[r2SCAN meta-GGA] Zn15PdTe15 (Pmn2_1): elastic shear modulus = 24 GPa, Young modulus = 62 GPa
[r2SCAN meta-GGA] La7PmBi7O29(IO3) (P1): elastic shear modulus = 39 GPa, Young modulus = 105 GPa
[r2SCAN meta-GGA] RbHf2ZrNbN5 (R3m): elastic shear modulus = 102 GPa, Young modulus = 258 GPa
[r2SCAN meta-GGA] V5S6 (C2/m): elastic shear modulus = 60 GPa, Young modulus = 147 GPa
[r2SCAN meta-GGA] downeyite (selenium(IV) oxide): elastic shear modulus = 13 GPa, Young modulus = 33 GPa
[r2SCAN meta-GGA] Lu2GaSi2 (P4/mbm): elastic shear modulus = 56 GPa, Young modulus = 139 GPa
[r2SCAN meta-GGA] Be4TaN4 (P6_3/mmc): elastic shear modulus = 139 GPa, Young modulus = 349 GPa
[r2SCAN meta-GGA] CmHf6N9 (R-3): elastic shear modulus = 89 GPa, Young modulus = 226 GPa
[r2SCAN meta-GGA] orthorhombic yttrium molybdate (Pbcn): elastic shear modulus = 16 GPa, Young modulus = 41 GPa
[r2SCAN+rVV10] CoSn-type PtTl: elastic shear modulus = 43 GPa, Young modulus = 115 GPa
[r2SCAN meta-GGA] NaCuS2 (C2/m): elastic shear modulus = 13 GPa, Young modulus = 35 GPa
[r2SCAN meta-GGA] Ca4Re7O28 (C2/c): elastic shear modulus = 18 GPa, Young modulus = 48 GPa